Simulation summary

[PBEsol] (001)-oriented cubic terbium dodecaboride surface (Fm-3m), slab thickness = 7.4 Å: total magnetic moment per atom = 0.44 μB per atom
[MACE-MPA-0 (machine-learned potential)] (100)-oriented monoclinic MgZn5O6 surface (C2/m), slab thickness = 12.8 Å: γ_surf = 0.64 J/m2